Simulation summary

Ta₂V₃Co (R-3m) was studied in r2SCAN, where its mean density of states in a window of roughly ±0.2 eV centred on EF equals 1.142 states/eV per atom.

Ta₂ZrMoC₄ (Pmmm) was studied in BEEF-vdW, where its mean atomic volume equals 11 Å³ per atom.

Within PET-MAD-S 1.6+D3(BJ) (machine-learned potential), LaFBr₂ (P6₃/mmc) is found to have a lowest Γ-point phonon frequency excluding acoustic modes (imaginary reported as negative) of 19.64 1/cm.

TiRh7 (Fm-3m) was studied in r2SCAN+rVV10, where its E_form equals -0.4 eV atom⁻¹.